Calculated properties

We ran rev-vdW-DF2 with spin-orbit coupling on a 5-layer stack of MoS2 in AbA BcB AbA CaC AbA stacking (sites lettered from the bottom, anions in capitals) (remark: not checked against measurements) and found that its E_v(Γ) vs. top-surface vacuum level is -5.509 eV, its layer 1 contribution to the VBM (layers counted from the bottom) is 10 %, its layer 2 contribution to the VBM (layers counted from the bottom) is 42 %, its layer 3 contribution to the VBM (layers counted from the bottom) is 34 %, its layer 4 contribution to the VBM (layers counted from the bottom) is 12 % and its layer 5 contribution to the VBM (layers counted from the bottom) is 2 %.

We ran rev-vdW-DF2 on a 3-layer stack of BN in Ab Bc Ab stacking (stacking listed bottom to top, anions in uppercase) (remark: not checked against measurements) and found that its valence-band maximum (VBM) vs. vacuum above the slab is -6.030 eV and its E_C − E_vac,top is -1.685 eV.

We ran LDA on a 4-layer WSe2 slab with stacking order AbA-CaC-AbA-BcB (stacking listed bottom to top, anions in uppercase) (remark: not checked against measurements) and found that its valence-band maximum (VBM) vs. vacuum above the slab is -5.160 eV and its E_C − E_vac,top is -4.145 eV.

We ran r2SCAN+rVV10 on the AbA BaB AcA BaB AbA polytype of 5-layer WS2 (stacking listed bottom to top, anions in uppercase) (remark: not checked against measurements) and found that its E_v(Γ) vs. top-surface vacuum level is -5.299 eV, its layer 1 contribution to the VBM (layers counted from the bottom) is 4 %, its layer 2 contribution to the VBM (layers counted from the bottom) is 24 %, its layer 3 contribution to the VBM (layers counted from the bottom) is 43 %, its layer 4 contribution to the VBM (layers counted from the bottom) is 24 % and its layer 5 contribution to the VBM (layers counted from the bottom) is 4 %.